Computed values

According to DFT-r2SCAN, the (In_Hf–Si_Hf) defect complex in monoclinic HfO2 (charge -1) (remark: such values missed their lab check) has an O 1s EB(defective) − EB(pristine) in the initial-state picture for an atom 3.0 Å from the defect centre of 0.14 eV, an O 1s EB(defective) − EB(pristine) in the initial-state picture for an atom 3.1 Å from the defect centre of -0.70 eV, an O 1s EB(defective) − EB(pristine) in the initial-state picture for an atom 3.3 Å from the defect centre of -0.14 eV, an O 1s EB(defective) − EB(pristine) in the initial-state picture for an atom 3.6 Å from the defect centre of -0.95 eV, an O 1s EB(defective) − EB(pristine) in the initial-state picture for an atom 3.8 Å from the defect centre of -0.46 eV and an O 1s EB(defective) − EB(pristine) in the initial-state picture for an atom 3.9 Å from the defect centre of -0.15 eV.
At the r2SCAN ΔSCF level, an In atom (neighbours O at 2.05, 2.06, 2.19 and 2.45 Å; H at 1.83 Å; nearest metal In at 3.12 Å; 1.83 Å from the defect) at an O vacancy holding one H (charge +1; as H on metal; the missing O was bonded to 4 In; nearest metals In at 2.0 Å, In at 2.3 Å, In at 2.4 Å, In at 2.8 Å and In at 4.0 Å) in amorphous-phase In2O3 (remark: not checked against measurements; a learned potential made the glass; without the cell's charged background, about 0.2 eV higher per unit of positive charge) shows a core-electron binding energy shift ΔCEBE of In 3d from the In mean in the defect-free film of 0.65 eV.
According to r2SCAN with a full core hole, an O atom (neighbours Ga at 1.86 Å (which has 4 O), In at 2.24 Å (5 O), In at 2.26 Å (7 O), In at 2.32 Å (5 O)) in amorphous In-Ga-Zn oxide (In:Ga:Zn = 3:2:1) (defect-free, quenched sample 6, 1 eV broadening, energy scale calibrated to ZnO's measured peak) (remark: not checked against measurements; a learned potential made the glass) has a σ_peak (O K-edge absorption, 1st of 3 peaks) of 1.06 Mb, a maximum cross-section σ_max of O K-edge absorption peak 2 of 3 of 0.67 Mb and an O K-edge XANES intensity at the top of peak 3 of 3 (as a cross section) of 0.79 Mb.
At the DFT-r2SCAN level, a Zn atom (bonded to 4 O; 3.87 Å from the defect) at an O vacancy (charge +2; the missing O was bonded to 2 In and 2 Zn; nearest metals Zn at 2.2 Å, Zn at 2.2 Å, Ga at 2.7 Å, In at 2.8 Å and In at 2.9 Å) in amorphous indium gallium zinc oxide with an atomic ratio of In:Ga:Zn = 1:1:4 (remark: such values missed their lab check; a learned potential made the glass) shows a C_Q (e²qQ/h) of ⁶⁷Zn of 18.7 MHz and an EFG asymmetry parameter η of 0.73.
At the r2SCAN+rVV10 level, a gain peak (mostly the symmetric C-H stretch of CH3 bonded to Si) in the infrared difference spectrum (after less before, reacting groups only, field normal to the surface, 20 cm-1 line width) of the step N-H* + SiMe3(NMe2) → N-SiMe3* + HNMe2 on (10-10) surface of GaN with one NH2 group bonded to each outermost gallium and one hydrogen atom to each outermost nitrogen (1.0 nm² cell) (remark: not checked against measurements; the product may have lower forms) shows an increase in IIR per cell, reported as one line of the same peak amplitude of 3.9 km/mol.
At the TASK level, N on O's site near the interface of amorphous Al2O3 on β-Ga2O3(-201) (3.3 Å into the β-Ga2O3 from interface 1) (remark: one site in one model; a metastable level in HSE06; the same calculation in HSE06 missed its lab check) shows an ε(+3/+2) − E_VBM(β-Ga2O3) of 0.22 eV, an ε(+2/+1) − E_VBM(β-Ga2O3) of 1.37 eV and an ε(+1/0) − E_VBM(β-Ga2O3) of 0.08 eV.
According to r2SCAN ΔSCF on r2SCAN+rVV10 geometries, a C atom (bonded to 3 H and N) of intact adsorbed HNEtMe on adsorbate-free Cu(111) (coverage 1.14 per nm²) (remark: not checked against measurements) has a core-level C 1s binding-energy shift (relative to C bonded to 3 H and N in gaseous HNEtMe, after adding the adsorbate-free surface's work function) of -0.65 eV, an initial-state part of the C 1s shift (relative to C bonded to 3 H and N in gaseous HNEtMe, after adding the adsorbate-free surface's work function) of 1.61 eV and a final-state (screening) part of the C 1s shift (relative to C bonded to 3 H and N in gaseous HNEtMe, after adding the adsorbate-free surface's work function) of -2.26 eV.
According to r2SCAN + transition-state theory with a kT/h prefactor, a regular Hf-O bond near the interface of HfO2-covered Ge(001) (1.8 Å into the amorphous HfO2 from interface 1, the upper (001) face of Ge against HfO2, total charge 0, reaction: among the atoms of Hf-O + H2O, a step that breaks Ge-Ge, O-Hf, O-Hf, Hf-O and O-H and forms Ge-O, Hf-O, Hf-O and O-H) (remark: one path at one site in one model; a more direct path may be much lower; an end point may not be fully relaxed; the path dips below its start; r2SCAN's zero-point terms may not suit the hybrids; not checked against measurements) has a log10(kf/s⁻¹) with zero-point energy correction at 125 °C of -5.1 and a log10(kf/s⁻¹) with zero-point energy correction at 400 °C of 2.5.
At the r2SCAN+rVV10 level, the HNMe2 + clean ZrN(100) adsorption system (coverage 0.73 per nm², intact) (remark: this method missed its lab check) shows a ΔE_ads (negative means binding) of -1.23 eV.
At the DFT-r2SCAN level, Zr in solid solution in AlRh (space group Pm-3m, #221) (rich limits set by the pure elements or spontaneous vacancies, ignoring other compounds) (remark: this method missed its lab check; may not be converged with the cell's size; this route is in doubt) shows an activation energy for Rh-vacancy-mediated diffusion at equilibrium under Rh-rich conditions, referenced to the most stable site of 9.58 eV and an equilibrium Ea for Rh-vacancy-assisted diffusion from the ground-state site, Al-rich of 4.24 eV.
At the r2SCAN+rVV10 level, one Cd atom on free-standing monolayer h-BN with a 21.8° tilt boundary of pentagons and heptagons, with N-N bonds (where it lands from below) shows a Bader charge on the Cd atom of 0.03 e, a Hirshfeld moment on Cd of 0.00 Bohr magnetons, a N↑ − N↓ of 0.0 Bohr magnetons, a shortest Cd-N distance of 3.39 angstrom and a shortest Cd-B distance of 3.66 angstrom.
At the RPBE on r2SCAN geometries level, Ca on Nb's site in Nb (space group Im-3m) (remark: not checked against measurements) shows a solution energy of Ca relative to bulk Ca of 2.62 eV.
At the RPBE//rev-vdW-DF2 level, the reaction RuCl2(CO)3* + Zn* → RuCl(CO)3* + ZnCl* on Ru(0001) precovered with 15.7 Zn per nm² (1.59 nm² cell) (remark: it may split as it lands) shows an E_act vs. separately adsorbed reactants of 0.18 eV.
According to r2SCAN ΔSCF on r2SCAN+rVV10 geometries, a C atom (bonded to 2 H and 2 C; one of 2 alike) of intact adsorbed butanal on amorphous Si2N2O with 1.7 NH2, 3.4 OH and 3.4 NH per nm² (coverage 0.85 per nm²) (remark: its lab check passed, but had no case like this; one small patch, and a learned potential made the glass; the surface is metastable, as it has a lower form) has a C 1s core-level binding energy (CLBE, from the surface's pre-adsorption vacuum level, aligned to one measured peak) of 290.08 eV.
At the DD-PBE0 on HSE06 geometries level, the (N_O–Y_Zr) defect complex in monoclinic ZrO2 (space group P21/c, #14) (charge +1, spin 1/2, on the O site with 3 Zr at a mean 2.09 Å, about C1 symmetry, nucleus: Zr with 6 O at 2.07 to 2.28 Å and 1 N at 2.28 Å, 2.28 Å from the atom with the most spin) (remark: the isotropic part lacks core polarization) shows an axial hyperfine parameter b of ⁹¹Zr (defined by A∥ = a + 2b) of 0.64 MHz.
At the HSE06 on HSE06+D3(BJ) geometries level, an O atom (bonded to 3 Hf at 2.00 to 2.30 Å; 3.5 Å from the defect's centre; 6.7 Å into the amorphous HfO2 from the interface) at an O vacancy (charge +2; 6.2 Å into the amorphous HfO2 from the interface) in a stack of amorphous HfO2 on single-layer WS2 (remark: one small model of the interface; includes a wider rearrangement of the stack) shows an IAO partial charge on O in the ground state of -0.75 e.